Simulation summary

## (101)-oriented Zr2Au surface (space group I4/mmm, no. 139), d_slab = 12.6 Å
PBEsol results
work function: 3.40 eV

## MnCo (space group P-6m2), (11-20) surface, 8.5 Å film
r2SCAN results
remark: doubtful
work function: 4.44 eV

## (0001)-oriented VAlO3 surface (space group R-3, no. 148), d_slab = 4.5 Å
r2SCAN results
work function: 3.47 eV

## (100)-oriented HfZrN surface (space group Pmn2_1, no. 31), d_slab = 4.9 Å
PBE results
work function: 3.43 eV

## Ti3MoSi2C6 (space group C2), (100) surface, 14.5 Å film
PBEsol results
work function: 3.94 eV

## BaSr, (010) film, about 13 Å thick ({110} on the underlying cubic axes)
PBE results
work function: 2.55 eV

## HfNiGeSi (space group P21/m), (010) surface, 5.5 Å film
LDA results
work function: 4.42 eV

## (010)-oriented PtPdGeSi surface (space group P2_1/m, no. 11), d_slab = 3.6 Å
r2SCAN results
work function: 4.87 eV

## beta-MoGe2 (space group I4/mmm), (001) surface, 16.4 Å film
PBEsol results
work function: 4.44 eV

## (010)-oriented FeB-type lanthanum monosilicide surface, d_slab = 10.0 Å
PBE results
work function: 2.95 eV

## NbSb2 (space group C2/m), (010) surface, 7.2 Å film
WC results
work function: 4.30 eV

## (100)-oriented Ta4NbC5 surface (space group C2/m, no. 12), d_slab = 13.7 Å
PBE results
work function: 4.19 eV